Simulation summary

* ZrF4 (β polymorph), (100) surface, ligand transfer F* + Zn(CH3)2 → CH3* + ZnF(CH3), which hands CH3 to a top Zr atom (originally bonded to 6 F), 1.54 nm² surface cell: r2SCAN+rVV10 (remark: the saddle covers only part of the step; the saddle may be that of another motion) carbon-zirconium distance in the transition-state geometry, for the bond that forms 2.48 angstrom, zinc-fluorine distance in the transition-state geometry, for the bond that forms 2.14 angstrom, interatomic Zn-C distance in the activated complex (bond cleaved by the reaction) 2.06 angstrom, interatomic F-Zr distance in the activated complex (bond cleaved by the reaction) 1.97 angstrom, lower bound on the magnitude of the transition-state imaginary frequency 28 cm-1